[RPBE//rev-vdW-DF2] dissociation step *CHCC → *CH + *C2 on the (111) facet of Cu (remark: not checked against measurements): reaction energy for separately adsorbed reactants and products = 1.10 eV